{"compound": "Al2InP3", "space_group": "Immm, no. 71", "method": "HSE06", "density of states N(E) averaged over approximately E_F ± 0.2 eV [states/eV per atom]": 0.339}
{"compound": "Ag2O", "space_group": "Pnma, no. 62", "method": "r2SCAN", "formation energy per atom [eV per atom]": -0.05, "experiment": "Ag2O (phase not stated): formation enthalpy -31 kJ/mol (from decomposition to the elements)"}
{"compound": "AgW2Ta2", "space_group": "I4/mmm, no. 139", "method": "LAK", "remark": "doubtful: it relaxed to a cell whose proportions differ from the given one's by over 8%", "average volume per atom [A^3/atom]": 17.8}
{"compound": "YNbSe4", "space_group": "C2/c", "system": "+2% biaxial strain in the (010) plane", "method": "r2SCAN", "lattice parameter a [Å]": 8.323, "lattice parameter b [Å]": 13.92, "lattice parameter c [Å]": 6.571, "theoretical density [g/cc]": 5.403, "mean nearest-neighbor separation [Å]": 2.600, "shortest Nb–X distance (X in the first shell) [Å]": 2.451}
{"compound": "Pb2Hg2TeSe3", "space_group": "Fmm2, no. 42", "method": "LDA", "remark": "doubtful: it includes the strain energy of another functional's geometry", "energy of mixing ΔE_mix (reference states: HgPbSe2 and HgPbTe2, both in space group P-4m2) [meV/atom]": -2.379}
{"compound": "MoW3Se8", "space_group": "P-6m2, no. 187", "system": "biaxial ε_∥ = -2.4%, (0001) plane", "method": "PBEsol+DMFT", "largest lasting magnetic moment of any d shell in the paramagnetic regime [μ_B]": 0.076, "highest instantaneous on-site magnetic moment of the d electrons [μ_B]": 1.748}
{"compound": "CaGeP2", "space_group": "I-42d, no. 122", "method": "r2SCAN", "average volume per atom [A^3/atom]": 23.0}
{"compound": "In6CuCo2Pd3", "space_group": "R-3, no. 148", "method": "SevenNet-l3i5 (machine-learned potential)", "B_0 [GPa]": 83}
{"compound": "Li3NaCs4Se4", "space_group": "I-42m, no. 121", "method": "HSE06", "theoretical bandgap [eV]": 3.29}
{"compound": "Hg4CdSTe4", "space_group": "Imm2, no. 44", "method": "PBEsol", "average volume per atom [A^3/atom]": 32.4}
{"compound": "RbIrSe2", "space_group": "R-3m", "method": "PBEsol", "remark": "doubtful", "mean high-frequency relative permittivity": 10.93, "orientationally averaged refractive index in the long-wavelength limit": 3.306}
{"compound": "PbCdAs2", "space_group": "P-4m2, no. 115", "system": "lattice fixed to that of CdSnAs2", "method": "r2SCAN", "mean nearest-neighbor separation [Å]": 2.620, "average nearest-neighbor distance at the 4-coordinate Pb site [Å]": 2.688}